Simulation summary

Compound & Space group & System & Functional & Remark & Result & expt. \\
\hline
AuBa$_{8}$N$_{4}$ & #166 & - & r2SCAN+rVV10 & - & mass density 5.26 g/cm^3; decomposition energy (negative if stable) 18 meV per atom; E$_{coh}$ per atom 3.80 eV per atom; DOS at the Fermi level 0.35 per eV per atom & - \\
Sn$_{2}$TiO$_{6}$ & #136 & - & MPB, on r2SCAN with the gap of HSE06 & - & short-wavelength limit of anomalous group-velocity dispersion in a waveguide 628 nm & - \\
Ga$_{5}$AgS$_{8}$ & #111 & - & r2SCAN & - & formation energy -0.76 eV per atom & - \\
AlCu$_{2}$Sc & #225 & (221)-oriented surface & r2SCAN & - & surface energy per unit area 1.67 J/m^2 & - \\
Al$_{3}$Zr$_{3}$C$_{5}$ & #194 & - & PBEsol & - & bulk modulus 206 GPa & bulk modulus 202 GPa (ceramic) \\
Sr3Nb5O15 & P4/mbm & - & HSE06 & - & formation energy -2.92 eV per atom & - \\
Tl2WO4 & P-3m1 & - & HSE06 & - & computed E$_{g}$^dir 4.24 eV & - \\
FeBaF$_{4}$ & #36 & - & r2SCAN+U & - & bulk modulus 59 GPa & - \\
Nb$_{2}$Sr$_{4}$O$_{9}$ & #176 & (10-13)-oriented surface & r2SCAN & may be polar & surface energy per unit area 1.04 J/m^2 & - \\
LiCrTiO$_{4}$ (lithium chromium titanate) & #95 & - & r2SCAN+U & - & shear modulus 77 GPa; elastic modulus (E) 195 GPa & - \\
LuSF & #166 & - & HSE06 & - & net magnetic moment μ 0.00 μ_B/atom & - \\
2H-MoS2 & P63/mmc & - & r2SCAN+rVV10 & - & shear modulus 40 GPa; elastic modulus (E) 97 GPa & Young's modulus 200 GPa (bulk, approximate) \\
NbCl$_{4}$ (niobium tetrachloride) & #12 & - & Slack's formula on r2SCAN+rVV10's elastic constants & - & phonon thermal conductivity at T = 300 K (Slack model) 0.941 W/m-K & - \\
ilmenite-type TlSbO$_{3}$ & - & - & HSE06 & - & computed bandgap energy 3.26 eV & - \\
ordered Hf$_{0.5}$Ti$_{1.5}$N & #38 & - & the Boltzmann equation for a metal (on r2SCAN's electron-phonon coupling, with PBEsol's spin-orbit correction) & - & electron mean free path λ at 300 K (r2SCAN, with any SOC correction) 5.1 nm; ρ$_{ph}$(300 K) 28.82 micro-ohm cm; 300 K resistivity of 8-nm-wide square nanowires from r2SCAN, corrected for spin-orbit interaction where applicable 21.1 micro-ohm cm; r2SCAN Drude scattering time τ of electrons at 300 K, including any SOC correction 12.0 fs; maximum-to-minimum directional resistivity ratio from r2SCAN with any spin-orbit coupling correction 3.36; ρ$_{ph}$(300 K) along the best-conducting direction (r2SCAN, SOC-corrected where applicable) 15.65 micro-ohm cm & - \\
In$_{2}$BaAs$_{2}$ & #10 & - & derived from AMSET without the carriers' screening of phonons (r2SCAN's bands fitted to HSE06's, with spin-orbit coupling), and from the phonons' Boltzmann equation (r2SCAN) & - & n-type zT_max at 600 K with κ$_{lat}$ extrapolated from 300 K 0.227 & - \\
ReWTi & #99 & - & r2SCAN, with independent particles & - & imaginary refractive index k of the film at 248 nm 3.73; film refractive index at 248 nm 2.56 & - \\
Cu2MgIn2S5 & C2221 & - & TASK & - & computed bandgap energy 1.37 eV & - \\
AlHg$_{2}$AgTe$_{4}$ & #121 & - & AMSET without the carriers' screening of phonons (r2SCAN's bands fitted to HSE06's, with spin-orbit coupling) & - & relative contribution of polar optical phonons to electron scattering in the pure crystal at 600 K 96 %; AMSET n-type PF_best/PF_worst at 600 K and the optimal doping for the best axis 1.2; AMSET power factor at 600 K and optimal electron doping along the most favourable axis 3.8 μW/(cm K²); electrical conductivity at an electron concentration of 10¹⁹ cm⁻³ and 600 K (AMSET) 297 S/cm; AMSET-calculated mobility at 600 K for an electron concentration of 10¹⁹ cm⁻³ 186 cm² V⁻¹ s⁻¹ & - \\
Ge5As2Te8 & P-3m1 & - & HSE06 & - & computed E$_{g}$^dir 0.34 eV & - \\
In$_{3}$Y$_{7}$N$_{2}$ & #139 & temperature: 300 & Boltzmann equation in r2SCAN & - & mean relative phonon linewidth at 300 K (r2SCAN) 0.9 %; wave-like tunneling fraction of the lattice thermal conductivity at 300 K from the Boltzmann transport equation with r2SCAN 2.34 % & - \\
LaAu8Bi3 & R3m & - & r2SCAN & - & formation energy -0.24 eV per atom & - \\
Ga$_{2}$SrTe$_{4}$ & #66 & - & G0W0 from r2SCAN (with r2SCAN's spin-orbit coupling added) & - & computed lowest direct G₀W₀ quasiparticle gap including SOC 1.57 eV; computed E$_{g}$,dir − E$_{g}$ (G0W0+SOC) 0.34 eV & - \\
Cd$_{4}$GeS$_{6}$ (cadmium thiogermanate) & #9 & - & HSE06 & - & computed E$_{g}$^dir 2.43 eV & band gap 2.52 eV \\